Calculated properties

DFT (r2SCAN) gives LaAuGaAl2 (Imm2, #44) a λe-ph of 0.272 and a 300 K electron mean free path of 13.71 nm.
DFT (r2SCAN) gives Ba2AuO2Cl (R-3m, #166) a CBM effective mass of 0.69 m₀.